Calculated properties

## Rh3Al5 (P4mm), on the lattice of Ag3Al5
GGA-PBEsol results
near-Fermi-level density of states (DOS, window half-width ≈ 0.2 eV): 0.481 states/eV per atom

## TaIrRhZn (I-4m2)
LDA (VWN) results
near-Fermi-level density of states (DOS, window half-width ≈ 0.2 eV): 0.291 states/eV per atom
Fermi velocity averaged over the Fermi surface: 6.992 10⁵ m/s

## TiRuGa (Imma, orthorhombic), in the ScRuGa lattice
r2SCAN meta-GGA results
near-Fermi-level density of states (DOS, window half-width ≈ 0.2 eV): 1.137 states/eV per atom
polarization-averaged intraband plasma energy: 3.374 eV
orientation-averaged ρλ product: 11.42 10⁻¹⁶ Ω m²

## CaPt2B2C (I4/mmm)
r2SCAN meta-GGA results
near-Fermi-level density of states (DOS, window half-width ≈ 0.2 eV): 0.136 states/eV per atom
polarization-averaged intraband plasma energy: 3.605 eV
in-plane Drude plasma frequency: 3.620 eV
c-axis Drude plasma frequency: 3.575 eV
orientation-averaged ρλ product: 28.05 10⁻¹⁶ Ω m²
basal-plane ρλ: 27.20 10⁻¹⁶ Ω m²

## MgScCu2 (Fm-3m, cubic), +2% biaxial strain parallel to (111)
WC results
near-Fermi-level density of states (DOS, window half-width ≈ 0.2 eV): 0.717 states/eV per atom
Fermi velocity averaged over the Fermi surface: 4.745 10⁵ m/s

## ZnPbAs2 (I-42d)
GGA-PBEsol results
near-Fermi-level density of states (DOS, window half-width ≈ 0.2 eV): 0.070 states/eV per atom
VRH shear modulus G: 25.86 GPa
Young's modulus (Voigt–Reuss–Hill average): 67.06 GPa
elastic stiffness constant C11: 76.22 GPa
elastic stiffness constant C12: 44.29 GPa
elastic stiffness constant C13: 43.56 GPa

## Hf4InAl (P-6m2, hexagonal)
WC results
near-Fermi-level density of states (DOS, window half-width ≈ 0.2 eV): 0.995 states/eV per atom

## Zr3S4Te2 (P-3m1, trigonal), at a pressure of 1.5 GPa
v2-sregTM results
near-Fermi-level density of states (DOS, window half-width ≈ 0.2 eV): 0.244 states/eV per atom

## BaZrCu (P4/nmm, tetragonal), in the BaZrPt lattice
r2SCAN meta-GGA results
near-Fermi-level density of states (DOS, window half-width ≈ 0.2 eV): 1.124 states/eV per atom
polarization-averaged intraband plasma energy: 2.985 eV
in-plane Drude plasma frequency: 3.361 eV
orientation-averaged ρλ product: 16.04 10⁻¹⁶ Ω m²
basal-plane ρλ: 12.54 10⁻¹⁶ Ω m²
(ρλ)_c: 36.15 10⁻¹⁶ Ω m²

## WCo2Al3 (P4/mmm, tetragonal)
r2SCAN meta-GGA results
near-Fermi-level density of states (DOS, window half-width ≈ 0.2 eV): 0.599 states/eV per atom

## Au2AgNiIn2 (C2, monoclinic), +3% (010) biaxial strain, out-of-plane dimension fixed
GGA-PBEsol results
near-Fermi-level density of states (DOS, window half-width ≈ 0.2 eV): 0.463 states/eV per atom
energy difference ΔE with respect to the unstrained lattice: 21.32 meV per atom
half-trace of the in-plane stress tensor (compression negative): 5.854 GPa

## ZrPtZnIn (F-43m)
GGA-PBEsol results
near-Fermi-level density of states (DOS, window half-width ≈ 0.2 eV): 0.411 states/eV per atom
Fermi velocity averaged over the Fermi surface: 5.585 10⁵ m/s
VRH shear modulus G: 37.13 GPa
Young's modulus (Voigt–Reuss–Hill average): 102.6 GPa
elastic stiffness constant C11: 163.7 GPa
elastic stiffness constant C12: 134.3 GPa